Within r²SCAN, Ca$_{4}$HfO$_{4}$ [P4/nmm, tetragonal] is found to have a density of 5.00 g/cm³, an energy above competing phases of 66 meV/atom, a cohesive energy of 5.69 eV/atom and a states at Fermi level of 0.18 per eV per atom.

Cr$_{2}$Be$_{3}$Si [P4$_{3}$32, cubic] (spin polarisation off) was studied in r²SCAN, where its volume equals 9.4 Å³/atom.

Within r²SCAN, the (11-20) surface of LaMgGa [P-62m] is found to have a surface energy of 1.04 J/m2.

Ni$_{8}$CrNb$_{15}$O$_{48}$ [P1, triclinic] was studied in r2SCAN+U (remark: the magnetic order is undecided), where its largest atomic moment equals 1.70 μB, its magnetisation equals 0.13 T and its lead of parallel spins over the best other order equals -1 meV per magnetic atom.

Ni$_{11}$Pd$_{6}$Au$_{4}$(001) [C2/m, monoclinic] was studied in RPBE (remark: on (001), next to Ni), where its barrier to splitting gaseous O2 in RPBE equals 1.14 eV and its transition-state energy for splitting O2 in RPBE equals 1.14 eV.

Within r²SCAN, the (211) face of potarite (PdHg) is found to have a surface energy of 0.94 J/m2.

Ir$_{4}$Si$_{3}$As$_{2}$Te$_{3}$(001) [C2, monoclinic] was studied in r2SCAN+rVV10, where its surface energy equals 1.56 J/m2.

Er$_{3}$Pt$_{4}$ [R$\bar{3}$, rhombohedral] was studied in r²SCAN, where its density equals 15.41 g/cm³, its energy above competing phases equals -10 meV/atom and its states at Fermi level equals 0.33 per eV per atom.